Calculations on lithium barium phosphate (space group P31c, no. 159) with r2SCAN yield a frequency ω of the strongest infrared-active mode of 1029 cm-1, an IR intensity of the most intense mode of 831 km/mol, a total IR intensity of 3990 km/mol and a highest polar LO phonon frequency of 1112 cm-1.
Calculations on copper metaborate (space group I-42d, no. 122) with r2SCAN and HSE06 yield a frequency ω of the strongest infrared-active mode of 987 cm-1, an IR intensity of the most intense mode of 1100 km/mol, a total IR intensity of 5961 km/mol and a highest polar LO phonon frequency of 1223 cm-1.
Calculations on KSn2Br5 (space group I4/mcm, no. 140) with r2SCAN+rVV10 and r2SCAN yield a frequency ω of the strongest infrared-active mode of 17 cm-1, an IR intensity of the most intense mode of 730 km/mol, a total IR intensity of 1347 km/mol and a highest polar LO phonon frequency of 187 cm-1.
With r2SCAN, we obtain for barium orthoarsenate (space group R-3m, no. 166) a frequency ω of the strongest infrared-active mode of 783 cm-1, an IR intensity of the most intense mode of 2390 km/mol, a total IR intensity of 6898 km/mol and a highest polar LO phonon frequency of 890 cm-1.